Simulation summary

Mg2Cd2HgSeTe4 [Cm] by LAK (remark: doubtful: it includes the strain energy of another functional's geometry) → energy of mixing from Cd4HgSeTe4 and Mg4HgSeTe4 in the Imm2 structure 0.945 meV/atom